Compound & Case & Theory & Remark & Result \\
\hline
CH3CH adsorbed on Rh(111) & - & r²SCAN+rVV10//rev-vdW-DF2 & the same calculation in rev-vdW-DF2 missed its lab check; some starts fell apart, so it may be short-lived; the slab's lower magnetic state isn't used & E_form using CH₄ gas and H₂ gas as references 1.12 eV \\
CoH(PF₃)₂ adsorbed on the Al/Co termination of CoAl(110) & - & r²SCAN+rVV10//rev-vdW-DF2 & the same calculation in rev-vdW-DF2 missed its lab check; some starts fell apart, so it may be short-lived; the slab's lower magnetic state isn't used & ΔE_form (ref. Co(s), HF(g), PH₃(g), H₂(g)) -5.48 eV \\
nitrogen-on-oxygen substitutional defect in amorphous indium-gallium-zinc oxide (In:Ga:Zn molar ratio of 3:1:2) & on the oxygen site formerly bound to zinc at 1.93 and 2.22 Å and to indium at 2.17 and 2.26 Å, Fermi energy at the conduction band edge, with respect to ½N₂ and ½O₂ & HISS & a learned potential made the glass; not checked against measurements, and a related check on crystals missed; one site in one model & charged-state formation energy (q = +1) 5.85 eV; charged-state formation energy (q = -1) 4.23 eV \\
nitrogen-on-oxygen substitutional defect in amorphous indium-gallium-zinc oxide (In:Ga:Zn molar ratio of 5:1:3) & for EF at the conduction band minimum and ½N₂ and ½O₂ reservoirs, at the oxygen site formerly bound to zinc at 1.91 and 1.99 Å and indium at 2.25 Å & DD-PBE0 & a learned potential made the glass; not checked against measurements, and a related check on crystals missed; a single hole may be bound too weakly; one site in one model & charged-state formation energy (q = 0) 4.68 eV \\
Ta(CH3NCH2)(N(CH3)2)4 adsorbed on N-terminated ε-TaN(10-11) & - & rev-vdW-DF2 & this method missed its lab check; some starts fell apart, so it may be short-lived & ΔE_form (ref. Ta(s), CH₄(g), NH₃(g), H₂(g)) 5.50 eV \\
SiOCH(CH₂N(CH₃)₂)(CH₃) adsorbed on the Ni termination of δ-Ni₂Si(100) (unit cell with b < a < c) & - & r²SCAN+rVV10//rev-vdW-DF2 & the same calculation in rev-vdW-DF2 missed its lab check & formation energy w.r.t. CH₄(g), NH₃(g), H₂O(g), SiH₄(g) and H₂(g) 1.95 eV \\
SiH₂OCH(CH₃)₂ adsorbed on the Si-terminated C54 TiSi₂(111) surface & - & optB88-vdW//rev-vdW-DF2 & the same calculation in rev-vdW-DF2 missed its lab check & energy of formation from CH₄(g), H₂O(g), SiH₄(g) and H₂(g) 0.41 eV \\
substitutional fluorine impurity (F_O) in an amorphous oxide of Ga and Zn in the atomic ratio 1:5 & O site with original O–Zn bond lengths of 1.89, 1.94, 1.96 and 2.19 Å, EF at the CBM, referenced to ½F₂ and ½O₂ & HISS & a learned potential made the glass; not checked against measurements; one site in one model & charged-state formation energy (q = +1) -0.46 eV \\